DFT results

transition-state theory on ωB97M-V//r2SCAN+rVV10 gives the reaction O-H* + Si(OH)(OtBu)3 → O-Si(OH)(OtBu)2* + tBuOH (Si(OH)(OtBu)3 = tris(tert-butoxy)(hydroxy)silane) at a full inhibitor layer of (dimethylamino)trimethylsilane (bound by SiMe3(NMe2) + H* → SiC3H9* + C2H7N; 0.7 per nm²) on amorphous SiO₂ with a methylated surface, used as a model of SiOCH, having 2.8 Si-CH₃ and 1.4 OH per square nanometer (A = 1.45 nm², P = 10 Pa) (remark: not checked against measurements; one patch of a glass that a learned potential made; the slab may have a lower form; with estimated vibrations) a log10 of the net rate per site in s⁻¹, ignoring competing reactions (150 °C) of -16.5, a log10 of the net rate per site in s⁻¹, ignoring competing reactions (250 °C) of -14.1 and a log10 of the net rate per site in s⁻¹, ignoring competing reactions (350 °C) of -12.5.
transition-state theory on rev-vdW-DF2//r2SCAN+rVV10 gives the reaction Ru(tmm)(CO)3 → Ru(tmm)(CO)2* + CO (Ru(tmm)(CO)3 = tricarbonyl(trimethylenemethane)ruthenium) at a full inhibitor layer of butylphosphonic acid (bound by BuPO3H2 + OH* → PC4H10O3* + H2O; 3.8 per nm²) on amorphous-like RuO₂ layer on Ru(0001) with 3.8 surface OH per nm² (modelling Ru's native oxide) (A = 1.57 nm², P = 10 Pa) (remark: not checked against measurements; from a constrained structure, not a true saddle; its electronic state is in doubt; one patch of a glass that a learned potential made; the final products' energy is unknown; with estimated vibrations) a log10 of the net rate per site in s⁻¹, ignoring competing reactions (150 °C) of -47.7, a log10 of the net rate per site in s⁻¹, ignoring competing reactions (250 °C) of -38.8 and a log10 of the net rate per site in s⁻¹, ignoring competing reactions (350 °C) of -32.7.
transition-state theory on optB88-vdW//r2SCAN+rVV10 gives the reaction Hf(NMe2)4 → C8H23HfN4* + H* (by C-H scission, on the surface's metal atoms; Hf(NMe2)4 = tetrakis(dimethylamido)hafnium) at a full inhibitor layer of butanethiol (bound by BuSH → C4H9S* + ½ H2; 5.0 per nm²) on Mo(110), with half a layer of O in threefold hollows (2×1) (1.82 nm² cell, gas at 10 Pa) (remark: not checked against measurements; a higher saddle may lie on the way; a product has no bond to the surface, and might desorb; an unconfirmed saddle; its electronic state is in doubt; with estimated vibrations) a log10 of the net rate per site in s⁻¹, ignoring competing reactions (150 °C) of -41.4, a log10 of the net rate per site in s⁻¹, ignoring competing reactions (250 °C) of -34.9 and a log10 of the net rate per site in s⁻¹, ignoring competing reactions (350 °C) of -30.5.
transition-state theory on r2SCAN+rVV10 gives the reaction Si-H* + Ru(tmm)(CO)3 → Si-Ru(CO)3(tmm·H)* (Ru(tmm)(CO)3 = tricarbonyl(trimethylenemethane)ruthenium) at a full inhibitor layer of butanethiol (bound by BuSH + NH2* → C4H9S* + NH3; 3.4 per nm²) on Si(100)-2×1 fully covered by H–Si–Si–NH₂ dimers with the same orientation along the row (A = 1.18 nm², P = 10 Pa) (remark: not checked against measurements; an unconfirmed saddle; the product can fall back, so it assumes a further step that takes 1 s; with estimated vibrations) a log10 of the net rate per site in s⁻¹, ignoring competing reactions (150 °C) of -18.5, a log10 of the net rate per site in s⁻¹, ignoring competing reactions (250 °C) of -17.6 and a log10 of the net rate per site in s⁻¹, ignoring competing reactions (350 °C) of -17.1.
transition-state theory on r2SCAN+rVV10 gives the reaction MoCl5 → MoCl4* + Cl* at a full inhibitor layer of (dimethylamino)trimethylsilane (bound by SiMe3(NMe2) → SiC5H14N* + ½ H2; 2.0 per nm²), less one molecule per cell, on bare Rh(111) (0.99 nm² cell, gas at 10 Pa) (remark: not checked against measurements; r2SCAN+rVV10's magnetism here may be an artefact; with estimated vibrations) a log10 of the net rate per site in s⁻¹, ignoring competing reactions (250 °C) of 4.1, a log10 of the net rate per site in s⁻¹, ignoring competing reactions (400 °C) of 4.1 and a log10 of the net rate per site in s⁻¹, ignoring competing reactions (550 °C) of 4.0.
transition-state theory on rev-vdW-DF2//r2SCAN+rVV10 gives the reaction [C6H5O]* + Ru(tmm)(CO)3 → [C6H5O]Ru(tmm)(CO)2* + CO (Ru(tmm)(CO)3 = tricarbonyl(trimethylenemethane)ruthenium) at a full inhibitor layer of phenol (bound by phenol → C6H5O* + ½ H2; 5.6 per nm²) on clean TiN(100) surface (A = 1.78 nm², P = 10 Pa) (remark: not checked against measurements; from a constrained structure, not a true saddle; other bonds change too; the final products' energy is unknown; with estimated vibrations) a log10 of the net rate per site in s⁻¹, ignoring competing reactions (150 °C) of -138.5, a log10 of the net rate per site in s⁻¹, ignoring competing reactions (250 °C) of -112.5 and a log10 of the net rate per site in s⁻¹, ignoring competing reactions (350 °C) of -94.8.
transition-state theory on r2SCAN+rVV10 predicts that the reaction [C6H5N]H* + Hf(NMe2)4 → [C6H5N]Hf(NMe2)3* + HNMe2 (Hf(NMe2)4 = tetrakis(dimethylamido)hafnium) at a full inhibitor layer of aniline (bound by aniline → C6H6N* + H*; 1.7 per nm²), less one molecule per cell, on amorphous HfO₂ with no terminating surface groups (A = 1.19 nm², P = 10 Pa) (remark: not checked against measurements; one patch of a glass that a learned potential made; the reference layer relaxed to a lower form; with estimated vibrations) has a log10 of the net rate per site in s⁻¹, ignoring competing reactions (150 °C) of -2.3, a log10 of the net rate per site in s⁻¹, ignoring competing reactions (250 °C) of 0.6 and a log10 of the net rate per site in s⁻¹, ignoring competing reactions (350 °C) of 2.6.
transition-state theory on HSE06-D3(BJ)//r2SCAN+rVV10 predicts that the reaction [C4H9O3P]H* + MoCl5 → [C4H9O3P]MoCl4* + HCl at a full inhibitor layer of butylphosphonic acid (bound by BuPO3H2 + OH* → PC4H10O3* + H2O; 4.7 per nm²) on amorphous Ta2O5 with 4.7 OH per nm² (1.27 nm² cell, gas at 10 Pa) (remark: not checked against measurements; an unconfirmed saddle; one patch of a glass that a learned potential made; the slab has a lower form; with estimated vibrations) has a log10 of the net rate per site in s⁻¹, ignoring competing reactions (550 °C) of -12.5.
transition-state theory on r2SCAN+rVV10 gives the reaction SiH2(NEt2)2 → SiH(NEt2)2* + H* (SiH2(NEt2)2 = bis(diethylamino)silane) at a full inhibitor layer of aniline (bound by aniline → C6H6N* + ½ H2; 2.7 per nm²), less one molecule per cell, on bare W(110) (1.48 nm² cell, gas at 10 Pa) (remark: not checked against measurements; an unconfirmed saddle; assumes that the H is carried off; with estimated vibrations) a log10 of the net rate per site in s⁻¹, ignoring competing reactions (150 °C) of 4.3, a log10 of the net rate per site in s⁻¹, ignoring competing reactions (250 °C) of 4.2 and a log10 of the net rate per site in s⁻¹, ignoring competing reactions (350 °C) of 4.2.
transition-state theory on rev-vdW-DF2//r2SCAN+rVV10 gives the reaction [C6H6N]* + Hf(MeCp)2Me(OMe) → Me* + [C6H6N]Hf(MeCp)2(OMe) (Hf(MeCp)2Me(OMe) = methoxo(methyl)bis(methylcyclopentadienyl)hafnium) at a full inhibitor layer of aniline (bound by aniline → C6H6N* + ½ H2; 5.4 per nm²), less one molecule per cell, on clean Cu(111) (A = 1.48 nm², P = 10 Pa) (remark: not checked against measurements; a surface atom is drawn up, over an unknown barrier; from a constrained structure, not a true saddle; the separated products may be too high; the top may be a constrained point on the way into the layer; with estimated vibrations) a log10 of the net rate per site in s⁻¹, ignoring competing reactions (150 °C) of -23.6, a log10 of the net rate per site in s⁻¹, ignoring competing reactions (250 °C) of -19.7 and a log10 of the net rate per site in s⁻¹, ignoring competing reactions (350 °C) of -17.1.
transition-state theory on rev-vdW-DF2//r2SCAN+rVV10 predicts that the reaction Ru(tmm)(CO)3 → Ru(tmm)(CO)2* + CO (Ru(tmm)(CO)3 = tricarbonyl(trimethylenemethane)ruthenium) at a full inhibitor layer of aniline (bound by aniline + OH* → C6H6N* + H2O; 2.7 per nm²), less one molecule per cell, on amorphous MoO3 with 4.1 OH per nm² (a model of molybdenum's native oxide) (1.46 nm² cell, gas at 10 Pa) (remark: not checked against measurements; a structure isn't fully relaxed; from a constrained structure, not a true saddle; one patch of a glass that a learned potential made; with estimated vibrations) has a log10 of the net rate per site in s⁻¹, ignoring competing reactions (150 °C) of -13.9, a log10 of the net rate per site in s⁻¹, ignoring competing reactions (250 °C) of -11.2 and a log10 of the net rate per site in s⁻¹, ignoring competing reactions (350 °C) of -9.3.
transition-state theory on rev-vdW-DF2//r2SCAN+rVV10 predicts that the reaction Ru(EtCp)2 → Ru(EtCp)* + EtCp* (Ru(EtCp)2 = bis(ethylcyclopentadienyl)ruthenium) at a full inhibitor layer of aniline (bound by aniline → aniline*; 1.3 per nm²), less one molecule per cell, on clean Ir(111) (A = 1.59 nm², P = 10 Pa) (remark: not checked against measurements; from a constrained structure, not a true saddle; with estimated vibrations) has a log10 of the net rate per site in s⁻¹, ignoring competing reactions (150 °C) of 4.2, a log10 of the net rate per site in s⁻¹, ignoring competing reactions (250 °C) of 4.1 and a log10 of the net rate per site in s⁻¹, ignoring competing reactions (350 °C) of 4.1.
transition-state theory on optB88-vdW//r2SCAN+rVV10 predicts that the reaction Ru(dmbd)(CO)3 → C9H9O3Ru* + H* (by C-H scission; Ru(dmbd)(CO)3 = tricarbonyl(2,3-dimethylbutadiene)ruthenium) on bare NiSi(010), in the setting Pnma, whose b is the shortest axis (1.13 nm² cell, gas at 10 Pa) (remark: r2SCAN+rVV10 missed its lab check on sticking probabilities; a lower path may exist; a lower, reacted state exists; assumes that the H is carried off; includes a rearrangement of the surface; the slab has a lower form) has a log10 of the net rate per site in s⁻¹, ignoring competing reactions (150 °C) of 0.2, a log10 of the net rate per site in s⁻¹, ignoring competing reactions (250 °C) of 2.5, a log10 of the net rate per site in s⁻¹, ignoring competing reactions (350 °C) of 1.7 and a log10 of the net rate per site in s⁻¹, ignoring competing reactions (450 °C) of 1.1.
transition-state theory on rev-vdW-DF2//r2SCAN+rVV10 predicts that the reaction imidazole → N2C3H3* + H* (by N-H scission) on clean Ru(0001) (A = 1.01 nm², P = 10 Pa) (remark: this method missed its lab check on sticking probabilities; assumes that the H is carried off; with estimated vibrations) has a log10 of the net rate per site in s⁻¹, ignoring competing reactions (150 °C) of 4.5, a log10 of the net rate per site in s⁻¹, ignoring competing reactions (250 °C) of 4.4, a log10 of the net rate per site in s⁻¹, ignoring competing reactions (350 °C) of 4.4 and a log10 of the net rate per site in s⁻¹, ignoring competing reactions (450 °C) of 4.4.
transition-state theory on optB88-vdW//r2SCAN+rVV10 gives the reaction Ru(chd)(CO)2* + H2 → Ru(chd)(CO)(H2)* + CO on amorphous Al2O3 with 7.2 OH per nm², carrying the product of Ru(chd)(CO)3 → Ru(chd)(CO)2* + CO (1.11 nm² cell, gas at 10 Pa) (remark: not checked against measurements; one patch of a glass that a learned potential made; the ligand could probably leave far faster unaided; the slab has a lower form) a log10 of the net rate per site in s⁻¹, ignoring competing reactions (150 °C) of -15.5, a log10 of the net rate per site in s⁻¹, ignoring competing reactions (250 °C) of -11.5, a log10 of the net rate per site in s⁻¹, ignoring competing reactions (350 °C) of -8.8 and a log10 of the net rate per site in s⁻¹, ignoring competing reactions (450 °C) of -6.9.
transition-state theory on r2SCAN+rVV10 gives the reaction HfCp(OMe)3 → C8H13HfO3* + H* (by C-H scission, with the H going to the surface's N; HfCp(OMe)3 = (cyclopentadienyl)trimethoxohafnium) on bare TaN(100) (cubic, distorted) (A = 1.54 nm², P = 10 Pa) (remark: this method missed its lab check on sticking probabilities; a structure isn't fully relaxed; the ideal slab's distortion is peculiar to this cell; the product can fall back, so it assumes a further step that takes 1 s) a log10 of the net rate per site in s⁻¹, ignoring competing reactions (150 °C) of -6.9, a log10 of the net rate per site in s⁻¹, ignoring competing reactions (250 °C) of -5.7, a log10 of the net rate per site in s⁻¹, ignoring competing reactions (350 °C) of -4.9 and a log10 of the net rate per site in s⁻¹, ignoring competing reactions (450 °C) of -4.3.